Relaxed structures from a DFT study of interstitial H near the interface of orthorhombic Hf0.5Zr0.5O2(100) on amorphous Al2O3

They can include metastable forms and reference structures, such as a clean host or a free molecule. Learned potentials proposed many of the starting structures, and made any amorphous part.

A periodic cell (Al54HHf25O181Zr25, charge -1), relaxed in HSE06:
286
Lattice="11.3069 0 0 0.0483 11.343 0 0 0 24.4208" pbc="T T T"
O 7.074 3.93 0.03
O 6.285 1.462 0.139
O 8.467 6.184 0.078
O 3.522 8.209 0.138
O 4.467 10.76 0.105
O 1.397 3.425 0.168
O 4.628 4.299 0.318
H 8.925 8.5 0.349
O 6.556 8.621 0.372
O 10.219 10.252 0.379
O 8.973 2.223 0.46
O 11.03 6.519 0.539
O 1.823 11.023 0.533
Zr 6.433 10.85 0.907
Zr 1.901 1.682 1.141
Zr 8.805 4.343 1.106
Zr 4.136 6.387 1.074
Zr 11.036 8.425 1.193
Hf 1.024 5.099 1.424
Hf 9.862 0.672 1.532
Hf 5.543 2.937 1.462
Hf 7.739 7.447 1.529
Hf 3.228 9.73 1.473
O 3.766 1.775 1.855
O 10.599 4.026 2.038
O 6.04 6.277 2.027
O 8.181 10.909 1.957
O 1.483 8.604 2.075
O 0.406 1.172 2.481
O 7.319 3.448 2.546
O 2.753 5.647 2.536
O 5.062 10.201 2.511
O 9.546 7.968 2.591
O 3.831 7.995 2.744
O 6.051 1.229 2.805
O 1.605 3.415 2.78
O 8.409 5.733 2.763
O 10.565 10.338 2.882
O 9.377 1.774 3.229
O 4.89 4.02 3.184
O 0.382 6.339 3.151
O 7.16 8.604 3.214
O 2.631 10.934 3.151
Zr 4.34 0.639 3.739
Zr 6.596 5.181 3.741
Zr 11.12 2.919 3.759
Zr 2.081 7.431 3.778
Zr 8.845 9.733 3.797
Hf 7.541 1.892 4.093
Hf 3.073 4.113 4.092
Hf 9.882 6.41 4.116
Hf 5.325 8.671 4.081
Hf 0.807 10.919 4.105
O 3.194 2.051 4.636
O 5.43 6.611 4.631
O 10.003 4.36 4.671
O 0.936 8.876 4.671
O 7.744 11.168 4.685
O 0.153 1.311 5.124
O 2.421 5.849 5.131
O 4.701 10.411 5.147
O 6.929 3.607 5.161
O 9.222 8.149 5.176
O 5.816 1.327 5.424
O 1.315 3.574 5.408
O 8.1 5.88 5.362
O 3.566 8.143 5.389
O 10.374 10.402 5.456
O 8.843 2.078 5.849
O 4.325 4.314 5.846
O 11.137 6.604 5.844
O 6.601 8.873 5.84
O 2.099 11.117 5.852
Zr 1.958 1.816 6.395
Zr 8.737 4.129 6.395
Zr 4.235 6.378 6.384
Zr 11.016 8.661 6.427
Zr 6.511 10.924 6.412
Hf 9.977 0.659 6.73
Hf 5.494 2.913 6.74
Hf 0.974 5.162 6.726
Hf 7.775 7.454 6.721
Hf 3.272 9.716 6.748
O 6.081 6.282 7.241
O 3.78 1.756 7.325
O 10.576 4.02 7.316
O 1.545 8.621 7.322
O 8.32 10.855 7.341
O 0.458 1.149 7.731
O 2.744 5.7 7.707
O 7.263 3.444 7.753
O 9.541 7.979 7.803
O 5.054 10.233 7.823
O 8.455 5.705 7.988
O 3.91 7.982 8.012
O 10.655 10.234 8.043
O 6.145 1.181 8.064
O 1.617 3.424 8.061
O 9.414 1.794 8.499
O 4.912 4.015 8.501
O 0.4 6.315 8.47
O 7.183 8.543 8.473
O 2.702 10.841 8.513
Zr 11.116 2.891 9.045
Zr 6.637 5.183 9.006
Zr 2.139 7.402 9.01
Zr 4.396 0.608 9.057
Zr 8.86 9.734 9.093
Hf 0.839 10.834 9.302
Hf 7.614 1.87 9.424
Hf 3.112 4.023 9.369
Hf 9.897 6.415 9.359
Hf 5.395 8.6 9.412
O 5.395 6.558 9.835
O 0.956 8.831 9.937
O 3.216 1.996 9.963
O 10.09 4.389 10.015
O 7.733 11.192 9.999
O 2.479 5.752 10.243
O 0.217 1.213 10.3
O 7.056 3.616 10.337
O 9.316 8.138 10.436
O 8.083 5.906 10.549
O 4.758 10.357 10.53
O 10.327 10.453 10.643
O 5.755 1.371 10.739
O 1.321 3.502 10.727
O 3.545 8.082 10.675
O 6.793 8.917 11.023
O 8.905 2.042 11.178
O 4.382 4.252 11.248
O 11.139 6.634 11.187
O 2.128 10.945 11.212
Zr 1.881 1.577 11.533
Zr 4.113 6.294 11.641
Zr 8.633 4.176 11.655
Zr 11.076 8.773 11.657
Zr 6.528 10.877 11.713
Hf 0.801 5.07 11.896
Hf 7.885 7.431 11.968
Hf 3.406 9.556 12.129
Hf 10.017 0.628 12.182
Hf 5.321 2.741 12.248
O 5.913 6.854 12.346
O 10.459 4.14 12.671
O 2.358 5.942 12.732
O 8.454 10.695 12.72
O 3.412 1.984 12.781
O 1.517 8.552 12.802
O 0.393 1.659 12.933
O 7.105 3.386 12.971
O 8.319 5.715 13.103
O 9.689 8.095 13.134
O 11.131 10.367 13.122
O 6.106 0.916 13.234
O 5.217 9.799 13.205
O 3.827 7.713 13.438
O 7.4 8.266 13.835
O 9.439 1.98 13.914
O 1.374 3.883 13.922
Al 5.64 7.811 13.898
O 2.886 10.444 13.923
Al 10.973 2.993 13.956
Al 2.122 7.17 14.056
Al 8.689 9.513 14.082
Al 2.888 2.905 14.209
O 4.414 3.797 14.157
Al 1.214 9.919 14.204
Al 7.925 2.724 14.366
O 0.32 6.381 14.477
Al 10.184 7.361 14.745
Al 7.694 5.737 14.755
O 5.94 6.079 14.794
Al 6.409 0.319 14.857
Al 4.226 9.942 15.031
Al 4.48 5.181 15.209
O 1.599 8.43 15.299
O 7.794 10.544 15.269
O 8.113 4.134 15.421
Al 0.976 4.974 15.411
O 2.769 5.827 15.351
O 10.051 9.058 15.402
O 7.026 1.796 15.505
O 5.281 8.516 15.506
O 2.34 2.104 15.571
O 10.817 3.873 15.601
O 0.797 10.977 15.648
O 8.927 6.605 15.733
O 5.086 11.303 15.839
Al 1.677 0.895 16.534
O 3.254 9.925 16.553
Al 11.031 9.966 16.589
Al 9.382 3.966 16.675
O 4.449 4.891 16.96
Al 6.128 8.13 17.014
Al 2.217 8.633 16.964
Al 8.228 10.287 16.961
Al 7.353 1.966 17.204
O 1.186 5.236 17.226
O 9.1 2.307 17.31
O 7.864 8.616 17.326
O 6.656 6.441 17.427
O 9.827 10.893 17.438
Al 2.935 5.66 17.506
Al 4.365 10.961 17.534
Al 8.56 6.874 17.69
O 7.305 0.27 17.758
O 0.487 1.365 17.777
O 3.098 7.379 17.785
O 0.722 9.169 17.815
O 2.83 0.64 17.87
O 6.457 3.21 17.874
Al 5.949 4.842 17.911
O 8.997 5.071 17.989
O 5.358 9.379 17.964
O 10.338 7.152 18.245
Al 10.124 1.17 18.263
Al 0.227 5.862 18.59
O 5.09 0.204 19.07
Al 1.681 1.099 19.189
O 3.114 5.344 19.32
Al 11.333 8.335 19.302
Al 6.944 0.068 19.483
O 1.215 7.01 19.486
O 5.864 4.912 19.673
O 7.999 6.811 19.7
Al 5.048 9.207 19.672
O 10.224 2.135 19.794
O 1.703 2.851 19.76
O 10.868 4.736 19.753
Al 3.064 7.255 19.782
O 5.007 7.452 19.889
O 3.255 9.202 19.857
O 8.843 0.192 19.971
Al 9.055 5.136 19.956
O 0.567 11.209 19.982
O 9.802 8.916 20.128
O 6.845 1.608 20.341
O 4.472 2.801 20.313
O 8.127 3.699 20.321
Al 3.09 3.873 20.259
Al 6.336 6.429 20.349
Al 0.11 3.224 20.416
O 6.543 9.954 20.378
O 2.798 0.55 20.524
Al 4.49 1.047 20.482
Al 6.293 3.351 20.478
Al 8.627 1.982 20.642
Al 2.084 10.249 20.742
Al 10.3 10.583 20.65
O 0.818 8.971 20.934
Al 8.892 7.687 21.177
O 9.364 5.987 21.535
O 2.958 7.207 21.806
O 5.064 0.232 21.983
O 2.577 4.295 21.957
O 6.596 6.167 22.04
O 0.234 2.83 22.129
Al 6.392 10.171 22.143
O 7.722 8.608 22.236
O 6.196 3.4 22.289
O 8.759 2.053 22.408
Al 0.375 8.085 22.375
O 5.224 8.844 22.413
O 2.76 10.122 22.43
O 10.334 10.615 22.398
O 0.494 6.323 22.471
Al 2.156 5.889 22.682
O 9.958 8.011 22.74
Al 3.553 8.555 22.833
Al 1.816 2.992 22.933
Al 3.673 0.139 23.113
Al 6.386 7.657 23.144
Al 10.05 6.044 23.265
O 2.759 1.608 23.386
Al 10.2 2.53 23.425
Al 5.918 4.843 23.367
Al 9.035 9.573 23.372
Al 7.325 2.428 23.453
O 7.521 10.708 23.458
O 10.006 4.287 23.777
O 0.808 8.968 23.804
Al 0.342 10.758 23.806
O 5.294 6.455 23.875
O 11.196 1.188 24.218
O 2.38 5.838 24.411

A periodic cell (Al108HHf50O362Zr50, charge +1), relaxed in HSE06:
571
Lattice="11.3553 11.343 0 -11.2586 11.343 0 0 0 24.4208" pbc="T T T"
O -4.123 15.296 0.017
O 7.168 15.314 0.044
O -7.688 8.183 0.116
O 3.638 8.167 0.126
O -3.848 8.68 0.098
O 7.547 8.685 0.116
O -6.824 10.787 0.084
O 4.48 10.792 0.131
O -5.034 12.939 0.087
O 6.265 12.947 0.102
O 1.376 3.413 0.165
O -2.666 6.122 0.172
O 1.425 14.779 0.151
O -6.535 15.835 0.228
O 4.746 15.823 0.248
O -2.624 17.454 0.17
O -1.353 10.068 0.344
O 10.087 10.088 0.388
O -0.147 6.509 0.51
O -9.483 11.002 0.51
O -2.202 13.544 0.517
O 9.054 13.542 0.508
O -0.123 17.829 0.524
O 1.872 11.011 0.709
Zr -4.901 11.103 0.94
Zr 6.455 11.12 0.945
Zr -2.428 4.259 1.15
Zr 4.169 6.359 1.054
Zr -9.34 13.004 1.127
Zr -2.378 15.597 1.141
Zr 4.196 17.733 1.06
Zr -0.209 8.346 1.23
Zr 2.024 13.145 1.198
Zr -0.15 19.692 1.236
Hf 1.083 5.085 1.416
H 1.239 10.801 1.402
Hf 1.116 16.46 1.423
Hf -3.753 7.22 1.5
Hf -8.053 9.738 1.461
Hf 3.387 9.677 1.527
Hf -1.395 11.97 1.55
Hf -5.702 14.38 1.464
Hf 5.629 14.402 1.481
Hf -3.683 18.562 1.514
Hf 9.941 11.971 1.552
O -7.472 13.181 1.793
O 3.864 13.201 1.84
O 1.565 8.645 2.047
O -3.147 10.986 1.974
O 8.176 10.969 1.968
O -0.652 4.09 2.089
O -0.591 15.402 2.079
O 1.598 19.956 2.076
O -5.367 6.197 2.237
O 5.95 6.184 2.236
O -1.852 7.944 2.398
O -1.789 19.271 2.428
O 0.432 1.156 2.487
O 2.805 5.659 2.517
O -6.211 10.222 2.453
O 5.165 10.205 2.493
O 0.507 12.477 2.457
O -3.931 14.753 2.549
O 2.851 16.995 2.527
O 7.383 14.771 2.567
O -7.439 8.009 2.735
O -5.202 12.57 2.705
O 6.122 12.574 2.718
O 1.635 3.419 2.781
O -2.931 5.689 2.797
O 3.898 7.995 2.752
O -0.692 10.277 2.824
O 1.705 14.735 2.761
O -2.873 17.012 2.797
O -0.68 21.634 2.867
O 0.395 6.45 3.09
O 7.136 8.537 3.126
O -4.185 8.564 3.101
O -8.646 10.954 3.116
O 0.448 17.756 3.106
O 2.707 10.899 3.178
O -1.83 13.109 3.219
O 9.466 13.127 3.214
O -6.363 15.308 3.204
O 4.953 15.316 3.222
Zr -2.483 9.661 3.697
Zr 8.823 9.662 3.725
Zr -6.904 11.981 3.728
Zr -0.143 2.902 3.781
Zr 2.128 7.437 3.788
Zr 4.43 11.979 3.766
Zr -0.101 14.241 3.781
Zr 2.177 18.783 3.796
Zr -4.696 5.144 3.871
Zr -4.647 16.472 3.862
Hf 3.089 4.091 4.112
Hf -1.406 6.368 4.077
Hf 5.376 8.642 4.128
Hf -5.96 8.654 4.087
Hf -10.486 10.903 4.105
Hf 0.84 10.891 4.139
Hf -3.685 13.179 4.076
Hf 7.633 13.191 4.086
Hf 3.149 15.441 4.124
Hf -1.359 17.715 4.082
O -3.55 11.116 4.63
O 7.75 11.122 4.639
O -8.051 13.376 4.625
O 3.261 13.373 4.632
O -1.27 4.349 4.673
O -5.834 6.626 4.71
O 5.486 6.615 4.716
O 0.98 8.864 4.66
O -1.22 15.68 4.666
O 1.021 20.213 4.657
O 0.171 1.292 5.123
O 2.434 5.838 5.115
O -2.065 8.11 5.074
O -6.594 10.395 5.109
O 4.727 10.392 5.141
O 0.229 12.633 5.118
O 2.487 17.179 5.126
O -2.017 19.448 5.096
O -4.3 14.876 5.174
O 7.006 14.886 5.183
O 1.339 3.555 5.408
O -3.186 5.837 5.383
O -7.728 8.13 5.383
O 3.588 8.124 5.391
O -0.899 10.374 5.426
O -5.424 12.64 5.373
O 5.88 12.644 5.385
O 1.388 14.9 5.397
O -3.133 17.17 5.384
O -0.862 21.717 5.441
O -0.156 6.582 5.807
O -4.66 8.865 5.798
O 6.661 8.865 5.817
O -9.189 11.102 5.828
O 2.117 11.1 5.85
O -2.391 13.377 5.819
O 8.915 13.382 5.828
O -6.89 15.648 5.834
O 4.414 15.65 5.84
O -0.105 17.924 5.81
Zr -2.544 4.089 6.42
Zr 4.245 6.362 6.416
Zr -0.283 8.629 6.411
Zr -4.781 10.9 6.392
Zr 6.531 10.907 6.411
Zr -9.291 13.136 6.409
Zr 2.017 13.142 6.417
Zr -2.495 15.424 6.418
Zr 4.291 17.717 6.416
Zr -0.233 19.979 6.411
Hf 0.976 5.148 6.728
Hf -3.532 7.426 6.716
Hf -8.035 9.702 6.746
Hf -1.267 11.96 6.728
Hf 10.045 11.963 6.731
Hf -5.75 14.218 6.745
Hf 1.027 16.493 6.729
Hf -3.471 18.759 6.728
Hf 3.282 9.695 6.759
Hf 5.558 14.224 6.754
O -0.711 3.998 7.309
O -5.213 6.272 7.257
O 6.095 6.271 7.262
O 1.548 8.601 7.305
O -2.976 10.834 7.313
O 8.333 10.837 7.326
O -7.462 13.071 7.303
O 3.844 13.072 7.311
O -0.661 15.337 7.303
O 1.597 19.943 7.306
O 0.473 1.119 7.729
O 2.744 5.675 7.704
O 0.518 12.463 7.725
O 2.795 17.018 7.707
O -1.769 7.959 7.756
O -6.244 10.212 7.79
O 5.071 10.208 7.808
O -3.983 14.76 7.753
O 7.325 14.762 7.755
O -1.712 19.298 7.769
O -2.843 5.678 7.989
O -7.396 7.962 8.005
O 3.912 7.961 8.011
O -0.648 10.208 8.032
O -5.103 12.5 8.039
O 6.204 12.502 8.046
O -2.793 17.017 7.993
O -0.598 21.552 8.038
O 1.625 3.397 8.057
O 1.676 14.738 8.055
O 0.397 6.306 8.447
O -4.123 8.527 8.45
O 7.191 8.52 8.46
O -8.6 10.819 8.497
O 2.711 10.818 8.505
O -1.838 13.122 8.476
O 9.473 13.124 8.482
O -6.341 15.333 8.484
O 4.966 15.333 8.491
O 0.448 17.641 8.452
Zr -4.661 5.162 9.016
Zr 2.138 7.384 9.015
Zr -4.616 16.503 9.017
Zr 2.187 18.726 9.014
Zr -0.179 2.867 9.054
Zr -2.446 9.714 9.085
Zr 8.864 9.713 9.092
Zr -6.853 11.925 9.05
Zr 4.455 11.926 9.061
Zr -0.134 14.209 9.052
Hf -10.462 10.812 9.303
Hf 0.844 10.812 9.3
Hf 3.12 4 9.374
Hf -1.405 6.39 9.357
Hf -5.904 8.573 9.409
Hf 5.407 8.575 9.416
Hf -3.635 13.191 9.421
Hf 7.677 13.192 9.425
Hf 3.168 15.343 9.377
Hf -1.355 17.733 9.363
O -5.909 6.537 9.832
O 5.398 6.536 9.834
O 0.956 8.812 9.925
O -8.04 13.31 9.948
O 1.004 20.152 9.927
O -1.209 4.371 10.002
O -3.572 11.171 9.978
O 7.735 11.171 9.985
O 3.268 13.312 9.957
O -1.165 15.709 10.002
O 2.471 5.733 10.238
O 2.522 17.076 10.24
O 0.219 1.193 10.295
O 0.267 12.537 10.291
O -4.209 14.934 10.339
O 7.11 14.938 10.33
O -1.99 8.118 10.411
O -1.941 19.459 10.422
O -3.221 5.887 10.546
O -6.547 10.333 10.506
O 4.761 10.335 10.516
O -0.981 10.436 10.632
O 10.326 10.434 10.636
O -3.173 17.228 10.551
O 1.327 3.48 10.724
O -7.763 8.06 10.665
O 3.545 8.061 10.668
O -5.501 12.692 10.718
O 5.806 12.695 10.728
O 1.373 14.824 10.724
O -4.508 8.9 11.005
O 6.8 8.901 11.012
O -0.166 6.617 11.175
O -9.18 10.925 11.193
O 2.123 10.926 11.195
O -2.352 13.366 11.163
O 8.959 13.368 11.164
O -6.879 15.58 11.227
O 4.427 15.576 11.237
O -0.12 17.955 11.181
Zr -9.376 12.9 11.534
Zr 1.925 12.899 11.535
Zr 4.111 6.278 11.643
Zr 4.158 17.62 11.642
Zr -2.676 4.159 11.655
Zr -0.236 8.757 11.651
Zr -4.783 10.86 11.702
Zr 6.525 10.861 11.709
Zr -2.626 15.503 11.658
Zr -0.187 20.099 11.654
Hf 0.805 5.055 11.891
Hf 0.852 16.393 11.898
Hf -3.424 7.416 11.961
Hf -3.374 18.759 11.97
Hf -7.91 9.536 12.119
Hf 3.396 9.538 12.122
Hf -1.249 11.953 12.181
Hf 10.063 11.955 12.183
Hf -5.93 14.071 12.229
Hf 5.36 14.063 12.248
O -5.399 6.848 12.339
O 5.909 6.848 12.343
O -0.851 4.13 12.656
O 2.358 5.931 12.731
O -2.863 10.681 12.709
O 8.446 10.689 12.72
O -0.805 15.468 12.662
O 2.407 17.271 12.733
O 1.51 8.539 12.79
O -7.843 13.328 12.768
O 3.449 13.314 12.786
O 1.56 19.879 12.791
O 0.39 1.648 12.928
O 0.432 12.988 12.928
O -4.155 14.725 12.963
O 7.144 14.717 12.957
O -2.994 5.704 13.096
O -1.629 8.084 13.118
O -0.184 10.355 13.111
O -2.94 17.05 13.105
O -1.576 19.433 13.13
O -0.131 21.699 13.112
O -6.097 9.789 13.181
O 5.208 9.789 13.186
O 6.143 12.248 13.221
O -5.158 12.252 13.211
O -7.49 7.706 13.434
O 3.818 7.706 13.435
O -3.914 8.248 13.835
O 7.393 8.261 13.834
O -1.878 1.979 13.905
Al -0.341 2.988 13.945
O 1.365 3.88 13.914
Al -5.678 7.805 13.892
Al 5.631 7.813 13.892
O -8.433 10.44 13.902
O 2.871 10.44 13.906
O -1.834 13.318 13.91
O 1.408 15.221 13.916
Al 2.109 7.167 14.047
Al -0.295 14.324 13.953
Al -2.637 9.507 14.08
Al 8.673 9.512 14.087
O -6.85 15.155 14.136
Al 2.158 18.505 14.051
Al 2.888 2.913 14.192
Al 1.199 9.919 14.2
Al 2.919 14.238 14.213
O 4.447 15.13 14.156
Al 1.253 21.258 14.197
Al -3.34 14.078 14.366
Al 7.963 14.068 14.359
O 0.311 6.378 14.464
O 0.357 17.718 14.47
Al -3.633 5.746 14.74
Al -1.133 7.356 14.731
Al -1.079 18.707 14.742
O -5.387 6.08 14.788
O 5.933 6.088 14.795
Al -4.866 11.677 14.843
Al -3.574 17.088 14.753
Al 6.44 11.668 14.85
Al -7.093 9.944 15.011
Al 4.207 9.947 15.018
Al 4.474 5.186 15.199
Al 4.514 16.517 15.204
O 1.579 8.429 15.289
O -3.538 10.551 15.256
O 7.774 10.551 15.273
O 1.629 19.77 15.29
O -3.225 4.143 15.407
Al 0.96 4.972 15.402
O 2.755 5.825 15.36
O -1.278 9.051 15.389
O -3.165 15.485 15.429
Al 1.005 16.31 15.408
O 2.799 17.163 15.358
O -1.225 20.406 15.402
O -6.035 8.525 15.494
O 5.27 8.529 15.494
O -4.275 13.167 15.491
O 7.045 13.151 15.494
O -0.508 3.88 15.584
O -10.531 10.978 15.637
O 0.764 10.975 15.643
O -8.91 13.45 15.554
O 2.345 13.453 15.577
O -0.459 15.209 15.597
O -2.388 6.597 15.729
O -2.339 17.956 15.736
O -6.251 11.322 15.805
O 5.054 11.323 15.814
O -8.067 9.928 16.53
O 3.229 9.936 16.534
Al -9.598 12.247 16.503
Al 1.663 12.25 16.537
Al -1.947 4.001 16.644
Al -0.311 9.965 16.583
Al -0.244 21.314 16.588
Al -1.889 15.318 16.675
O 4.443 4.906 16.952
Al -5.197 8.147 17.004
Al 6.119 8.156 17
Al 2.193 8.646 16.951
Al -3.121 10.303 16.953
Al 8.209 10.31 16.967
O 4.483 16.239 16.957
Al 2.252 19.982 16.95
O 1.161 5.237 17.223
Al -3.95 13.342 17.186
Al 7.372 13.336 17.188
O 1.205 16.582 17.227
O -2.233 2.337 17.259
O -3.461 8.625 17.325
O 7.853 8.636 17.334
O -2.201 13.665 17.308
O -4.668 6.459 17.426
O -1.519 10.889 17.431
O 9.813 10.913 17.445
O -4.61 17.81 17.429
Al 2.914 5.671 17.47
Al -6.974 11 17.492
Al 4.319 11.006 17.497
Al 2.96 17.009 17.481
O 0.469 1.4 17.738
Al -2.759 6.876 17.662
O -4.002 11.641 17.726
Al -2.704 18.229 17.666
O 3.065 7.39 17.783
O 0.696 9.171 17.811
O 7.353 11.646 17.768
O 0.469 12.695 17.791
O 3.132 18.728 17.777
O 0.759 20.515 17.809
O -5.961 9.427 17.938
O 5.332 9.42 17.928
O -8.482 11.969 17.855
O 2.808 11.976 17.873
O -4.827 14.568 17.928
O 6.484 14.565 17.894
Al -5.325 16.214 17.909
Al 5.981 16.201 17.904
O -2.342 5.075 17.984
O -2.271 16.427 17.993
Al -1.194 1.22 18.172
O -0.984 7.136 18.256
Al -1.208 12.513 18.267
O -0.939 18.504 18.262
Al 0.213 5.847 18.601
Al 0.253 17.206 18.596
O 5.088 11.634 19.009
O -6.221 11.659 19.005
Al -9.638 12.423 19.165
Al 1.662 12.426 19.195
O 3.082 5.351 19.297
Al 0.025 8.33 19.297
O 3.139 16.692 19.306
Al 0.082 19.688 19.306
Al -4.405 11.473 19.442
O 1.194 7.003 19.51
Al 6.925 11.445 19.475
O 1.253 18.352 19.485
Al -6.314 9.22 19.622
Al 4.974 9.228 19.61
O 1.648 2.837 19.747
O -3.338 6.791 19.724
O -5.426 16.305 19.672
O 5.89 16.279 19.669
O -3.289 18.161 19.726
O -1.147 2.083 19.761
O -0.475 4.715 19.761
Al 3.04 7.249 19.758
O -1.08 13.488 19.803
O 1.707 14.187 19.757
O -0.415 16.095 19.787
Al 3.092 18.59 19.761
Al -2.284 5.126 19.945
O -6.324 7.482 19.867
O 4.97 7.49 19.878
O -8.091 9.205 19.852
O 3.198 9.207 19.857
O -2.479 11.567 19.886
O -10.803 11.179 19.969
O 0.499 11.193 20.022
Al -2.229 16.496 19.957
O -1.506 8.891 20.103
O 8.764 11.494 20.089
O -1.435 20.251 20.141
Al 3.021 3.884 20.236
Al 3.085 15.226 20.246
O -3.204 3.69 20.319
Al -5.016 6.453 20.34
Al 6.294 6.475 20.344
O -6.838 14.182 20.308
O 4.475 14.176 20.334
O -3.168 15.066 20.317
Al 0.048 3.179 20.4
O 6.387 10.013 20.361
O -4.907 10.05 20.37
Al -6.866 12.432 20.437
Al 4.479 12.422 20.447
O -4.461 12.977 20.38
O 6.822 12.975 20.364
Al 0.122 14.563 20.423
Al -5.015 14.731 20.437
O -8.534 11.889 20.506
O 2.791 11.892 20.538
Al 6.302 14.722 20.468
Al -1.125 10.583 20.58
Al 8.616 13.301 20.645
Al -2.679 13.352 20.631
Al -9.273 10.24 20.742
Al 10.225 10.597 20.665
Al 2.045 10.242 20.779
O 0.79 8.959 20.994
O 0.863 20.281 20.976
Al -2.41 7.677 21.136
Al -2.361 19.051 21.143
O -1.985 5.978 21.56
O -1.948 17.349 21.569
O 3.028 7.188 21.824
O 3.062 18.512 21.811
O 2.489 4.297 21.932
O 2.549 15.623 21.948
O -3.604 8.649 22.026
O 7.745 8.736 22.044
O -6.317 11.67 21.968
O 5.059 11.652 21.974
O 0.182 2.76 22.115
O -4.937 6.239 22.076
Al -5.082 10.332 22.11
Al 6.338 10.294 22.109
O 0.252 14.093 22.131
O -4.835 17.622 22.082
O -1.266 10.571 22.318
O -5.078 14.892 22.258
O 6.248 14.864 22.286
Al 0.27 8.105 22.42
O -8.558 10.105 22.422
O 10.293 10.568 22.419
O -2.556 13.417 22.412
O 8.764 13.418 22.417
Al 0.314 19.458 22.415
O 0.474 6.361 22.466
O -6.058 8.894 22.532
O 2.8 10.103 22.45
O 0.508 17.698 22.457
O 5.31 8.907 22.588
Al 2.135 5.902 22.651
Al 2.165 17.237 22.654
Al -7.757 8.555 22.806
Al 3.612 8.557 22.817
Al 1.755 2.99 22.912
O -1.451 7.984 22.878
Al 1.829 14.299 22.917
O -1.397 19.335 22.903
Al -4.777 7.767 23.092
Al 6.607 7.792 23.127
Al -7.667 11.49 23.122
Al 3.718 11.49 23.114
Al -1.258 6.006 23.286
Al -4.039 13.858 23.329
Al -1.205 17.355 23.291
Al -1.137 2.477 23.429
Al -2.589 9.535 23.377
Al 8.857 9.588 23.412
O -3.958 10.849 23.379
O 7.428 10.874 23.408
O -8.556 12.962 23.393
Al -1.093 13.823 23.419
Al 7.312 13.855 23.378
Al -5.191 16.344 23.402
Al 6.079 16.319 23.41
O 2.759 12.919 23.467
Al -0.086 10.67 23.629
O -1.262 4.238 23.788
O 0.734 9.081 23.797
O -1.218 15.58 23.773
O 0.859 20.286 23.837
Al 0.298 22.029 23.815
O -0.164 1.101 24.23
O -0.14 12.366 24.166
O -5.4 6.668 24.332
O 5.939 6.687 24.341
O 2.441 5.829 24.375
O 2.476 17.187 24.381
